First-principles data

## tetragonal MgSn3O4 [P4mm, #99], at 0.5 gigapascals
rev-vdW-DF2 results
hole effective mass (harmonic mean over directions): 0.969 m_e